PBEsol+DMFT run on Ir₃Fe (space group #123), +3.6% biaxial strain in the (110) plane, other dimensions held finished: maximum PM-phase persistent d-shell moment = 1.435 μ_B, largest equal-time local magnetic moment of any d shell = 2.290 μ_B, quasiparticle mass enhancement = 1.806
LDA run on AgPbSb (space group F-43m) finished: cell volume per atom = 26 Å³/atom
MVS run on AlNaS₂ (space group #15) finished: calculated Eg = 4.7 eV
LDA run on AuPdYMg (space group #216) (remark: doubtful: it includes the strain energy of another functional's geometry) finished: ΔEf = -0.8 eV atom⁻¹
WC run on MgBe2ZnS4 (space group P-42m), -1% biaxial strain in the (001) plane finished: calculated Eg = 3.0 eV
HSE run on Ni₃FeZr₈ (space group #89) finished: calculated Eg = 0.0 eV
WC run on Cu5Sn (space group F-43m) finished: ΔEf = 0.1 eV atom⁻¹
r²SCAN run on Al₃Pd₄La (space group #166) finished: cell volume per atom = 18 Å³/atom
MS2 run on CaBaSe2 (space group R-3m) (remark: doubtful: it includes the strain energy of another functional's geometry) finished: ΔEf = -2.1 eV atom⁻¹
r²SCAN run on Rh₂MgB₂ (space group #139), on the lattice of MgCo2B2 finished: phonon-limited basal-plane resistivity at 300 K = 6.382 μΩ-cm, c-axis electron-phonon resistivity at 300 K = 13.66 μΩ-cm, total EPC strength λ = 0.182, electronic MFP λe (T = 300 K) = 23.03 nm
HSE run on PdNiTi₄ (space group #123) finished: bulk modulus K = 156 GPa
r2SCAN+D3(BJ)-ATM run on Tl2BaPtO4 (space group I-4m2) finished: calculated Eg = 0.0 eV